DFT results

r2SCAN meta-GGA run on Sc2Se2S in C2/m finished: elastic tensor component C46 = 5.8 GPa